DFT results

With ωB97M-V/SMD//B3LYP-D4, we obtain for the second transition state in the aqueous cleavage of the Si-O bond of Si(OH)3-OSi(OH)3 (a cluster model of SiO2) by OH⁻ with N(CH3)4⁺ (3 further explicit waters, etchant at 1 mol/L, its parts already together, associative path; at this point: Si-O breaks) a Si-O Wiberg bond order (bond to the leaving group) of 0.25, an intrinsic atomic orbital charge on the central Si of 1.89 e and an intrinsic atomic orbital charge on the leaving O of -1.05 e.
Calculations on the molybdenum impurity atom on the (100) facet of Cu (Fm-3m, no. 225) ((9 -1 1) vicinal without reconstruction, 11.4 Å wide terraces separated by steps running along [011], Mo–Mo spacing 7.6 Å parallel to the steps) with RPBE on rescaled PBEsol geometries (remark: not checked against measurements; relaxed with another moment than this method's) yield a binding energy to the step (from its best terrace site to its best step site, positive if it gathers at steps) of 0.36 eV, a change in the step energy per length (on moving the Mo from the terrace to the step) of -46 meV/Å, a log10 of the ratio of its best step site's occupancy to its best terrace site's (dilute Boltzmann estimate at 25 °C) of 6.1, a log10 of the ratio of its best step site's occupancy to its best terrace site's (dilute Boltzmann estimate at 200 °C) of 3.9 and a log10 of the ratio of its best step site's occupancy to its best terrace site's (dilute Boltzmann estimate at 400 °C) of 2.7.